DFT results

We ran DFT (PBEsol) on a Si-on-O substitution (Si_O) (next to 4 Ca) in Ca2Nb2O7 (space group Fd-3m) (1 of 28 replaced) and found that its substitution energy is 9.82 eV.
When a W-on-Ta substitution (W_Ta) (15-fold site) in mu-Ni6Ta7 (1 of 28 replaced) is calculated with PET-MAD-S 1.6 (machine-learned potential), the substitution energy is 0.65 eV.
We ran r2SCAN meta-GGA on Cd substituting for Zn in YHfZn2 (space group P4/mmm) (1 in 16) and found that its substitution energy is 0.41 eV.
We ran r2SCAN meta-GGA on Zn substituting for Ni in Ni3C (space group R-3c) (1 in 24) and found that its substitution energy is 0.47 eV.
When a Pt-on-Cu substitution (Pt_Cu) in CuO3Si (space group Pmma) (1 of 6 replaced) is calculated with r2SCAN meta-GGA (remark: not the ground state; doubtful: it includes the strain energy of another functional's geometry), the substitution energy is 1.57 eV.
When an As-on-Ge substitution (As_Ge) in Ga2GeSiSr3 (space group C2) (1 of 5 replaced) is calculated with PET-OMAD-S (machine-learned potential), the substitution energy is -0.55 eV.
We ran PET-MAD-S 1.6 (machine-learned potential) on Pb substituting for Ga in Zr4GaAl (space group P4/mcc) (1 in 4) and found that its substitution energy is 0.78 eV.
When a Sr-on-Mo substitution (Sr_Mo) in beta-Ge2Mo (space group I4/mmm) (1 of 9 replaced) is calculated with MACE-MPA-0 (machine-learned potential), the substitution energy is 2.16 eV.
We ran DFT-LDA on a Zn-on-Ga substitution (Zn_Ga) in rock-salt GaTe (1 of 27 replaced) (remark: doubtful: it includes the strain energy of another functional's geometry) and found that its substitution energy is -0.15 eV.
When a Hf-on-Y substitution (Hf_Y) in AlAu3Ga4Y2 (space group C222) (1 of 6 replaced) is calculated with r²SCAN+SOC (remark: doubtful: it includes the strain energy of another functional's geometry), the substitution energy is 1.96 eV.
When a C-on-N substitution (C_N) (next to 2 Ga and 4 Sc) in GaInN4Sc2 (space group Pmmm) (1 of 16 replaced) is calculated with r2SCAN meta-GGA, the substitution energy is 3.98 eV.
We ran r²SCAN+SOC on a Se-on-Sb substitution (Se_Sb) (site 3 of 4) in Al5As2InSb4 (space group P3m1) (1 of 12 replaced) (remark: doubtful: it includes the strain energy of another functional's geometry) and found that its substitution energy is -0.08 eV.
We ran SevenNet-0 (machine-learned potential) on a Cd-on-Ga substitution (Cd_Ga) in Ga4Pd4Y3 (space group C2/m) (1 of 12 replaced) and found that its substitution energy is 0.68 eV.
When a vanadium-on-Nb substitution (site 2 of 2) in CN4Nb3Ta2 (space group P-6m2) (1 of 12 replaced) is calculated with DFT-LDA (remark: doubtful: it includes the strain energy of another functional's geometry), the substitution energy is 0.42 eV.
When an Ag-on-Rh substitution (Ag_Rh) (next to 6 Lu and 3 Sn) in LuRhSn (space group P31m) (1 of 9 replaced) is calculated with PET-MAD-S 1.6 (machine-learned potential), the substitution energy is 1.13 eV.
When a Sb-on-Te substitution (Sb_Te) (site 4 of 5) in CdHg3Te5Zn (space group R3m) (1 of 20 replaced) is calculated with r2SCAN meta-GGA, the substitution energy is 1.47 eV.
When an O-on-N substitution (O_N) (next to 2 Fe) in Ac2FeN3 (space group Immm) (1 of 18 replaced) is calculated with DFT (PBEsol), the substitution energy is -3.17 eV.
When an Y-on-La substitution (Y_La) (6-fold site) in La4O12Ti3 (space group R-3) (1 of 12 replaced) is calculated with r2SCAN meta-GGA, the substitution energy is 0.19 eV.
We ran SevenNet-l3i5 (machine-learned potential) on an Y-on-Hf substitution (Y_Hf) in HfNb3O6 (space group R-3) (1 of 4 replaced) and found that its substitution energy is 0.16 eV.
When a P-on-O substitution (P_O) (site 1 of 14) in La2O7Si2 (space group P1) (1 of 28 replaced) is calculated with HSE06 hybrid DFT, the substitution energy is 6.62 eV.
When a Ni-on-Ir substitution (Ni_Ir) in A15 IrNb3 (1 of 8 replaced) is calculated with DFT (PBEsol), the substitution energy is 1.52 eV.
When a Sb-on-Sn substitution (Sb_Sn) in PdSn2Zr6 (space group P31m) (1 of 6 replaced) is calculated with PET-OMat-S (machine-learned potential), the substitution energy is -0.53 eV.
We ran DFT (PBEsol) on an In-on-Zn substitution (In_Zn) in CuGaSe3Zn (space group Cm) (1 of 6 replaced) and found that its substitution energy is 1.20 eV.
We ran r²SCAN+SOC on a Sn-on-Ga substitution (Sn_Ga) (site 3 of 3) in Ca2Cu3Ga4Zn (space group P-4m2) (1 of 16 replaced) (remark: doubtful: it includes the strain energy of another functional's geometry) and found that its substitution energy is -0.03 eV.
When a Fe-on-Ir substitution (Fe_Ir) in Ir3Mo2Rh3 (space group P-6m2) (1 of 9 replaced) is calculated with DFT-LDA (remark: doubtful: it includes the strain energy of another functional's geometry), the substitution energy is 0.50 eV.
We ran r²SCAN+rVV10 on an Au substitutional (Au_Fe) in γ-Fe (1 of 27 replaced) and found that its substitution energy is 0.24 eV.
We ran vdW-DF2 on a N-on-O substitution (N_O) in O2SrZn (space group P3121) (1 of 18 replaced) (remark: doubtful: it includes the strain energy of another functional's geometry) and found that its substitution energy is 5.11 eV.
When a Lu-on-Sc substitution (Lu_Sc) (next to 2 In and 10 Sc) in InSc7 (space group Fm-3m) (1 of 28 replaced) is calculated with r²SCAN-L (remark: doubtful: it includes the strain energy of another functional's geometry), the substitution energy is 0.06 eV.
When a Sb-on-P substitution (Sb_P) in LaPS (space group Pnma) (1 of 8 replaced) is calculated with r2SCAN meta-GGA, the substitution energy is 0.54 eV.
When a Mn-on-Mo substitution (Mn_Mo) (site 1 of 3) in Mo7W (space group R-3m) (1 of 28 replaced) is calculated with MS-B86bl (remark: doubtful: it includes the strain energy of another functional's geometry), the substitution energy is 0.40 eV.
We ran DFT (PBEsol) on an As-on-Nb substitution (As_Nb) in A15 AuNb3 (1 of 24 replaced) and found that its substitution energy is 0.03 eV.
When an In-on-Tl substitution (In_Tl) in O2SrTl2 (space group R-3m) (1 of 14 replaced) is calculated with rVV10, the substitution energy is -0.15 eV.